Compound, Space group, System, Method, Remark, E − E_bulk per atom at 0 K [eV/atom], Excess energy per unit nominal surface area at 0 K [J/m2]
silver, #225, "freestanding NW (wire axis ∥ [111], D = 0.77 nm), 19 atoms per repeat", r2SCAN meta-GGA, not checked against measurements, 0.649, 1.15
scandium trialuminide, #221, "freestanding NW (wire axis ∥ [111], D = 0.61 nm), 12 atoms per repeat, as Al9Sc3", RPBE on rescaled r2SCAN geometries, not checked against measurements, 1.083, 1.51
cobalt, #225, "unsupported (111) film with a thickness of 1.2 nm, made, 6 atomic layers", DFT (PBEsol), not checked against measurements, 0.263, 2.44
molybdenum disilicide, #139, "freestanding NW (wire axis ∥ [110], D = 0.82 nm), 18 atoms per repeat, as Mo6Si12", r2SCAN meta-GGA, "not checked against measurements; magnetic here, unlike the bulk, perhaps spuriously", 0.865, 2.13
aluminum, #225, "freestanding NW (wire axis ∥ [110], D = 1.98 nm), 55 atoms per repeat", RPBE on rescaled r2SCAN geometries, not checked against measurements, 0.178, 0.86
Pt, Fm-3m, "free-standing 0.58 nm diameter [111] nanowire, 12 atoms per repeat", r2SCAN on rescaled PBEsol geometries, not checked against measurements, 1.496, 2.29
Au, Fm-3m, "free-standing 1.33 nm diameter [110] nanowire, 23 atoms per repeat", PBEsol on rescaled r2SCAN geometries, not checked against measurements, 0.367, 1.13
iridium, #225, "unsupported (111) film with a thickness of 0.89 nm, made, 4 atomic layers", RPBE on rescaled r2SCAN geometries, not checked against measurements, 0.416, 2.04
niobium, #229, "unsupported (111) film with a thickness of 0.48 nm, made, 5 atomic layers", r2SCAN meta-GGA, not checked against measurements, 1.181, 2.48
nickel monosilicide, #62, "freestanding NW (wire axis ∥ [100], D = 1.5 nm), 76 atoms per repeat, as Ni38Si38", r2SCAN meta-GGA, not checked against measurements, 0.363, 1.83
rhodium silicide, #62, "freestanding NW (wire axis ∥ [010], D = 0.58 nm), 6 atoms per repeat, as Rh3Si3", RPBE on rescaled r2SCAN geometries, not checked against measurements, 0.982, 1.64
rhodium aluminide, #221, "freestanding NW (wire axis ∥ [110], D = 0.57 nm), 8 atoms per repeat, as Al4Rh4", r2SCAN meta-GGA, not checked against measurements, 1.587, 2.72
PtAl, #198, "freestanding NW (wire axis ∥ [100], D = 0.87 nm), 20 atoms per repeat, as Al10Pt10", r2SCAN meta-GGA, not checked against measurements, 0.785, 1.89
tantalum arsenide, #109, "freestanding NW (wire axis ∥ [110], D = 0.95 nm), 20 atoms per repeat, as Ta10As10", RPBE on rescaled r2SCAN geometries, not checked against measurements; partly reconstructed from the ideal cut, 0.542, 1.17
TiSi2, Fddd, "free-standing 1.24 nm thick (010) film, with a the shortest axis and c the longest, 18 atomic layers, both faces Si-terminated and cut 0.72 Å above the next Ti layer", r2SCAN meta-GGA, not checked against measurements, 0.269, 1.90
copper, #225, "unsupported (110) film with a thickness of 5.06 nm, made, 40 atomic layers", RPBE on rescaled r2SCAN geometries, not checked against measurements, 0.038, 1.29